TaIrZn2 intermetallic in Pmmn was studied in r2SCAN meta-GGA, where its maximum ρλ over the transport axes equals 25.2 ×10⁻¹⁶ Ω m².

Within r2SCAN+rVV10, AsCs3S11Ta2 in P2_1/c is found to have an occupation n_5p per Cs atom of 6.0, a centroid of the occupied Cs 5p PDOS (E_VBM = 0) of -7.67 eV, an occupation n_5d per Ta atom of 3.7, an occupation n_4s per As atom of 1.7, a centroid of the occupied As 4s PDOS (E_VBM = 0) of -10.54 eV and an occupation n_4p per As atom of 2.8.